DFT results

Q: What does r²SCAN+rVV10 give for the (011) Pd4Te3I4 surface (#2)?
A: The electron affinity χ from a semilocal functional is 4.90 eV and the semilocal IP is 5.65 eV.